At the r2SCAN+rVV10 level, C12H8CoN8 (P-1) shows a G-modulus of 6.8 GPa, a Young's modulus of 18.0 GPa, a ν of 0.32, a crystal density of 1.83 g/cm3, a bulk modulus −V(∂P/∂V) of 15.5 GPa and a universal anisotropy index A^U of 2.6.
According to DFT-r2SCAN, Cd5ZnO6 (C2/m) has a G-modulus of 54.6 GPa, a Young's modulus of 146 GPa, a ν of 0.34, a crystal density of 8.02 g/cm3, a bulk modulus −V(∂P/∂V) of 152 GPa and a universal anisotropy index A^U of 0.02.
At the DFT-r2SCAN level, Ni2ZrSi (P63/mmc) shows a G-modulus of 95.5 GPa, a Young's modulus of 245 GPa, a ν of 0.28, a crystal density of 7.16 g/cm3, a bulk modulus −V(∂P/∂V) of 186 GPa and a universal anisotropy index A^U of 0.03.
According to DFT-r2SCAN, HfNiPt2 (P4/mmm) has a G-modulus of 112 GPa, a Young's modulus of 289 GPa, a ν of 0.29, a crystal density of 17.3 g/cm3, a bulk modulus −V(∂P/∂V) of 233 GPa and a universal anisotropy index A^U of 0.19.
According to DFT-r2SCAN, MoPt (Pmma) has a G-modulus of 150 GPa, a Young's modulus of 385 GPa, a ν of 0.28, a crystal density of 16 g/cm3, a bulk modulus −V(∂P/∂V) of 296 GPa and a universal anisotropy index A^U of 0.21. In the lab, MoPt (phase not stated) shows a density of 15.7 g/cm³ (approximate).
According to DFT-r2SCAN, Ca2Pd2Al3 (C2/m) has a G-modulus of 39.3 GPa, a Young's modulus of 99.1 GPa, a ν of 0.26, a crystal density of 4.34 g/cm3, a bulk modulus −V(∂P/∂V) of 65.2 GPa and a universal anisotropy index A^U of 1.4.
At the DFT-r2SCAN level, LaScHfPt2 (I-4m2) shows a G-modulus of 27.5 GPa, a Young's modulus of 76.3 GPa, a ν of 0.39, a crystal density of 10.9 g/cm3, a bulk modulus −V(∂P/∂V) of 113 GPa and a universal anisotropy index A^U of 1.3.
According to DFT-r2SCAN, YbGaAl (P63/mmc) has a G-modulus of 52.9 GPa, a Young's modulus of 123 GPa, a ν of 0.17, a crystal density of 7.33 g/cm3, a bulk modulus −V(∂P/∂V) of 55.7 GPa and a universal anisotropy index A^U of 1.2.
According to DFT-r2SCAN, Sr3Pt3Zn (Cmcm) has a G-modulus of 28.4 GPa, a Young's modulus of 74.5 GPa, a ν of 0.31, a crystal density of 8.85 g/cm3, a bulk modulus −V(∂P/∂V) of 65.5 GPa and a universal anisotropy index A^U of 0.10.
According to DFT-r2SCAN, YPt5Ga2 (Immm) has a G-modulus of 54.6 GPa, a Young's modulus of 149 GPa, a ν of 0.36, a crystal density of 14.6 g/cm3, a bulk modulus −V(∂P/∂V) of 172 GPa and a universal anisotropy index A^U of 0.46.
At the DFT-r2SCAN level, Sc2RhCuGa4 (Amm2) shows a G-modulus of 60.5 GPa, a Young's modulus of 155 GPa, a ν of 0.28, a crystal density of 6.87 g/cm3, a bulk modulus −V(∂P/∂V) of 117 GPa and a universal anisotropy index A^U of 0.68.
At the DFT-r2SCAN level, PdAsSe (P213) shows a G-modulus of 39.3 GPa, a Young's modulus of 105 GPa, a ν of 0.33, a crystal density of 7.46 g/cm3, a bulk modulus −V(∂P/∂V) of 104 GPa and a universal anisotropy index A^U of 0.16. Experimentally, PdAsSe (kalungaite, Pa-3) has a density of 7.59 g/cm³ (calculated from X-ray cell, natural mineral).
At the r2SCAN+rVV10 level, Sc(OH)Br2·5H2O (P-1) shows a G-modulus of 8.5 GPa, a Young's modulus of 22.7 GPa, a ν of 0.33, a crystal density of 2.30 g/cm3, a bulk modulus −V(∂P/∂V) of 18.7 GPa and a universal anisotropy index A^U of 2.2.
At the DFT-r2SCAN level, Hf2AuAl3 (R-3m) shows a G-modulus of 94.8 GPa, a Young's modulus of 233 GPa, a ν of 0.23, a crystal density of 10.2 g/cm3, a bulk modulus −V(∂P/∂V) of 141 GPa and a universal anisotropy index A^U of 0.01.
According to r2SCAN+rVV10, TeSe2 (C2) has a G-modulus of 13.5 GPa, a Young's modulus of 33.5 GPa, a ν of 0.25, a crystal density of 5.48 g/cm3, a bulk modulus −V(∂P/∂V) of 17.2 GPa and a universal anisotropy index A^U of 5.8.
At the DFT-r2SCAN level, chalcopyrite BeSiAs2 shows a G-modulus of 63.9 GPa, a Young's modulus of 153 GPa, a ν of 0.20, a crystal density of 4.10 g/cm3, a bulk modulus −V(∂P/∂V) of 83.8 GPa and a universal anisotropy index A^U of 0.29.